Calculated properties

## Sr2NiO3Cl, slab model of the (100) surface, ~8 Å thick, outermost Ni replaced by Co
DFT-PBEsol results
mean distance to the closest neighbouring atom: 2.199 Å
separation of the outermost nuclei along the surface normal: 6.513 Å
separation between a replacement atom and the closest atom in the rest of the thin film: 1.780 Å

## Ge2AlTaO6 in R3, 2D slab, 2 monolayers
r2SCAN+rVV10 results
mean distance to the closest neighbouring atom: 1.925 Å
separation of the outermost nuclei along the surface normal: 10.69 Å
mean interlayer distance: 6.559 Å

## Sr2Si (distrontium silicide) in Pnma, (110) slab, 6.4 Å thick film
DFT-PBEsol results
mean distance to the closest neighbouring atom: 3.002 Å
geometric slab thickness excluding atomic radii: 6.521 Å
minimum interatomic distance: 2.616 Å

## NaCl-type gallium telluride, (001) slab, 17.4 Å thick film
DFT-r2SCAN results
mean distance to the closest neighbouring atom: 2.804 Å
geometric slab thickness excluding atomic radii: 16.00 Å
minimum interatomic distance: 2.771 Å

## BaSeS in Cmcm, 2D slab, 2 monolayers
HSE06+D3 results
mean distance to the closest neighbouring atom: 2.568 Å
separation of the outermost nuclei along the surface normal: 16.69 Å
mean interlayer distance: 9.707 Å

## Y2CN2O2 in P-3m1, (11-20) slab, 3.7 Å thick film
DFT-HSE06 results
mean distance to the closest neighbouring atom: 1.723 Å
geometric slab thickness excluding atomic radii: 1.983 Å
minimum interatomic distance: 1.225 Å

## Ru2Co3, slab model of the (100) surface, approximately 11 Å thick, {211} in cubic notation, with copper replacing the outermost ruthenium
DFT-PBEsol results
remark: doubtful
mean distance to the closest neighbouring atom: 2.442 Å
separation of the outermost nuclei along the surface normal: 9.841 Å
separation between a replacement atom and the closest atom in the rest of the thin film: 2.414 Å

## HgGeSe in P2_1/m, (010) slab, 5.9 Å thick film
DFT-PBEsol results
mean distance to the closest neighbouring atom: 2.635 Å
geometric slab thickness excluding atomic radii: 4.485 Å
minimum interatomic distance: 2.345 Å